{"formula": "filled skutterudite CeFe4P12", "sg": "Im-3", "case": "electrons", "xc": "r2SCAN+SOC", "remark": "The undoped crystal's own electrons and holes change the coefficient by 10 μV/K or more up to 10¹⁸ per cm³ at 300 K, up to 10²⁰ at 600 K and up to 10²¹ at 900 K, and the second set's often at heavier doping and lower temperature too. Those values, of which some even have their sign reversed, hang on the gap, and on giving electrons and holes the same relaxation time. r2SCAN usually makes a gap too narrow; The electrons are so heavy that they may hop rather than move in bands, which the calculation assumes", "Seebeck coefficient S at room temperature and doping concentration 1e+18 cm⁻³ [μV K⁻¹]": -772, "Seebeck coefficient S at room temperature and doping concentration 1e+19 cm⁻³ [μV K⁻¹]": -637, "Seebeck coefficient S at room temperature and doping concentration 1e+20 cm⁻³ [μV K⁻¹]": -439, "Seebeck coefficient S at room temperature and doping concentration 1e+21 cm⁻³ [μV K⁻¹]": -237}
{"formula": "pyrite-type RuS2", "sg": "Pa-3", "case": "free holes", "xc": "HSE06+SOC", "Seebeck coefficient S at room temperature and doping concentration 1e+18 cm⁻³ [μV K⁻¹]": 803, "Seebeck coefficient S at room temperature and doping concentration 1e+19 cm⁻³ [μV K⁻¹]": 605, "Seebeck coefficient S at room temperature and doping concentration 1e+20 cm⁻³ [μV K⁻¹]": 409, "Seebeck coefficient S at room temperature and doping concentration 1e+21 cm⁻³ [μV K⁻¹]": 223}
{"formula": "K3VO(CO3)(O2)2", "sg": "Cm", "case": "holes", "xc": "HSE06+SOC", "remark": "The holes are so heavy that they may hop rather than move in bands, which the calculation assumes", "Seebeck coefficient S at room temperature and doping concentration 1e+18 cm⁻³ [μV K⁻¹]": 789, "Seebeck coefficient S at room temperature and doping concentration 1e+19 cm⁻³ [μV K⁻¹]": 590, "Seebeck coefficient S at room temperature and doping concentration 1e+20 cm⁻³ [μV K⁻¹]": 391, "Seebeck coefficient S at room temperature and doping concentration 1e+21 cm⁻³ [μV K⁻¹]": 187}
{"formula": "KInTe2", "sg": "I4/mcm", "case": "holes", "xc": "r2SCAN+SOC", "remark": "The undoped crystal's own electrons and holes change the coefficient by 10 μV/K or more up to 10¹⁸ per cm³ at 900 K, and the second set's often at heavier doping and lower temperature too. Those values hang on the gap, and on giving electrons and holes the same relaxation time. r2SCAN usually makes a gap too narrow. HSE06 gives these bands a gap of 1.58 eV", "Seebeck coefficient S at room temperature and doping concentration 1e+18 cm⁻³ [μV K⁻¹]": 588, "Seebeck coefficient S at room temperature and doping concentration 1e+19 cm⁻³ [μV K⁻¹]": 390, "Seebeck coefficient S at room temperature and doping concentration 1e+20 cm⁻³ [μV K⁻¹]": 197, "Seebeck coefficient S at room temperature and doping concentration 1e+21 cm⁻³ [μV K⁻¹]": 55}
{"formula": "LiSr2SiO4F", "sg": "P2_1/m", "case": "free holes", "xc": "r2SCAN+SOC", "Seebeck coefficient S at room temperature and doping concentration 1e+18 cm⁻³ [μV K⁻¹]": 674, "Seebeck coefficient S at room temperature and doping concentration 1e+19 cm⁻³ [μV K⁻¹]": 476, "Seebeck coefficient S at room temperature and doping concentration 1e+20 cm⁻³ [μV K⁻¹]": 280, "Seebeck coefficient S at room temperature and doping concentration 1e+21 cm⁻³ [μV K⁻¹]": 104}
{"formula": "Mg4Se3S", "sg": "Pm-3m", "case": "free holes", "xc": "HSE06+SOC", "Seebeck coefficient S at room temperature and doping concentration 1e+18 cm⁻³ [μV K⁻¹]": 558, "Seebeck coefficient S at room temperature and doping concentration 1e+19 cm⁻³ [μV K⁻¹]": 362, "Seebeck coefficient S at room temperature and doping concentration 1e+20 cm⁻³ [μV K⁻¹]": 182, "Seebeck coefficient S at room temperature and doping concentration 1e+21 cm⁻³ [μV K⁻¹]": 67}
{"formula": "Li2Sn(OH)6", "sg": "P2_1/c", "case": "free holes", "xc": "HSE06+SOC", "remark": "The holes are so heavy that they may hop rather than move in bands, which the calculation assumes", "Seebeck coefficient S at room temperature and doping concentration 1e+18 cm⁻³ [μV K⁻¹]": 730, "Seebeck coefficient S at room temperature and doping concentration 1e+19 cm⁻³ [μV K⁻¹]": 532, "Seebeck coefficient S at room temperature and doping concentration 1e+20 cm⁻³ [μV K⁻¹]": 336, "Seebeck coefficient S at room temperature and doping concentration 1e+21 cm⁻³ [μV K⁻¹]": 154}
{"formula": "Bi2Sn2Te5", "sg": "P-3m1", "case": "free holes", "xc": "HSE06+SOC", "Seebeck coefficient S at room temperature and doping concentration 1e+18 cm⁻³ [μV K⁻¹]": 141, "Seebeck coefficient S at room temperature and doping concentration 1e+19 cm⁻³ [μV K⁻¹]": 194, "Seebeck coefficient S at room temperature and doping concentration 1e+20 cm⁻³ [μV K⁻¹]": 142, "Seebeck coefficient S at room temperature and doping concentration 1e+21 cm⁻³ [μV K⁻¹]": 39}
{"formula": "SrNb2O6", "sg": "C2/m", "case": "n-type carriers", "xc": "HSE06+SOC", "Seebeck coefficient S at room temperature and doping concentration 1e+18 cm⁻³ [μV K⁻¹]": -558, "Seebeck coefficient S at room temperature and doping concentration 1e+19 cm⁻³ [μV K⁻¹]": -361, "Seebeck coefficient S at room temperature and doping concentration 1e+20 cm⁻³ [μV K⁻¹]": -175, "Seebeck coefficient S at room temperature and doping concentration 1e+21 cm⁻³ [μV K⁻¹]": -56}
{"formula": "Ba2Mg(BO3)2", "sg": "R-3m", "case": "free holes", "xc": "HSE06+SOC", "Seebeck coefficient S at room temperature and doping concentration 1e+18 cm⁻³ [μV K⁻¹]": 569, "Seebeck coefficient S at room temperature and doping concentration 1e+19 cm⁻³ [μV K⁻¹]": 372, "Seebeck coefficient S at room temperature and doping concentration 1e+20 cm⁻³ [μV K⁻¹]": 186, "Seebeck coefficient S at room temperature and doping concentration 1e+21 cm⁻³ [μV K⁻¹]": 56}
{"formula": "Ca3SiN3F", "sg": "C2/c", "case": "free holes", "xc": "r2SCAN+SOC", "Seebeck coefficient S at room temperature and doping concentration 1e+18 cm⁻³ [μV K⁻¹]": 681, "Seebeck coefficient S at room temperature and doping concentration 1e+19 cm⁻³ [μV K⁻¹]": 483, "Seebeck coefficient S at room temperature and doping concentration 1e+20 cm⁻³ [μV K⁻¹]": 290, "Seebeck coefficient S at room temperature and doping concentration 1e+21 cm⁻³ [μV K⁻¹]": 125}
{"formula": "Zn3GeF8", "sg": "Cm", "case": "free holes", "xc": "r2SCAN+SOC", "Seebeck coefficient S at room temperature and doping concentration 1e+18 cm⁻³ [μV K⁻¹]": 679, "Seebeck coefficient S at room temperature and doping concentration 1e+19 cm⁻³ [μV K⁻¹]": 480, "Seebeck coefficient S at room temperature and doping concentration 1e+20 cm⁻³ [μV K⁻¹]": 282, "Seebeck coefficient S at room temperature and doping concentration 1e+21 cm⁻³ [μV K⁻¹]": 91}